tetragonal LiCuGa₂Se₄ in #121 by WC -> E_form -0.65 eV atom⁻¹
Ba4AsCl5 in Immm by MACE-MPA-0 (machine-learned potential) -> E_form -2.28 eV atom⁻¹
BaY2Ag3 in P4/mmm by PET-OMat-S (machine-learned potential) -> E_form -0.29 eV atom⁻¹
tetragonal FeCo₄Al₃ in #123 by r²SCAN -> E_form -0.46 eV atom⁻¹
trigonal Cd₃Hg₂ZnS₆ in #156 by LDA -> E_form -0.55 eV atom⁻¹
BaPdSnSi2 in I4mm by PBEsol -> E_form -0.57 eV atom⁻¹
Al5As4Sb in R3m by HSE06 -> E_form -0.53 eV atom⁻¹
cubic ZrCu₂Ga in #225 by PBEsol -> E_form -0.33 eV atom⁻¹
KLiSO4 in F-43m by r²SCAN -> E_form -2.06 eV atom⁻¹
HfTiGa2Sb2 in Imma by PBEsol -> E_form -0.37 eV atom⁻¹
tetragonal mercury(II) tungstate (HgWO₄) in #88 by LDA (remark: doubtful: it includes the strain energy of another functional's geometry) -> E_form -1.76 eV atom⁻¹; vs experiment: HgWO4 (C2/c): formation enthalpy = -937 kJ/mol (298 K)
tetragonal LiCa₂NS in #123 by HSE06 (remark: doubtful: it includes the strain energy of another functional's geometry) -> E_form -1.28 eV atom⁻¹
orthorhombic Mg₂Zn₂STe₃ in #25 by PBEsol+D3(BJ) -> E_form -0.58 eV atom⁻¹
orthorhombic BaSrZnAs₂ in #36 by HSE06 -> E_form -1.12 eV atom⁻¹
ScCuPb in F-43m by PBEsol -> E_form -0.36 eV atom⁻¹
triclinic SnZrSiGeO₇ in #1 by PBEsol -> E_form -2.39 eV atom⁻¹
orthorhombic YSc₄GaN₆ in #47 by PBEsol -> E_form -1.64 eV atom⁻¹
Hg3Zn4Te7 in I-4m2 by r²SCAN -> E_form -0.39 eV atom⁻¹
cubic YTiPtPd in #216 by HSE06 -> E_form -0.81 eV atom⁻¹
monoclinic Al₃InP₂Sb₂ in #8 by r²SCAN -> E_form -0.39 eV atom⁻¹
chalcopyrite AgTlSe₂ in #122 by r²SCAN -> E_form -0.25 eV atom⁻¹
tetragonal LiCo₂P₂ in #139 by r²SCAN -> E_form -0.63 eV atom⁻¹
cubic AuAt in #216 by HSE06 -> E_form -0.22 eV atom⁻¹
tetragonal HfZrAuAg in #99 by GAM -> E_form -0.16 eV atom⁻¹
RbCsZnO2 in I4mm by HSE06 -> E_form -1.23 eV atom⁻¹
TiZn in P4/mmm by PET-MAD-S 1.6 (machine-learned potential) -> E_form -0.25 eV atom⁻¹
orthorhombic GeSi₉ in #44 by PET-OMAD-S (machine-learned potential) -> E_form 0.00 eV atom⁻¹
cubic magnesium iron hexahydride (Mg₂FeH₆) in #225 by r²SCAN -> E_form -0.32 eV atom⁻¹; vs experiment: formation enthalpy = -247.2 kJ/mol
YAu2Ga3 in P6/mmm by AM05 -> E_form -0.48 eV atom⁻¹
rhombohedral Sc₂Co₃Ga in #166 by HSE06 -> E_form -0.06 eV atom⁻¹
rhombohedral Au₂SnSb in #166 by LDA (remark: doubtful: it includes the strain energy of another functional's geometry) -> E_form -0.01 eV atom⁻¹
orthorhombic In₂Ga₃BSb₆ in #25 by HSE06 (remark: doubtful: it includes the strain energy of another functional's geometry) -> E_form -0.03 eV atom⁻¹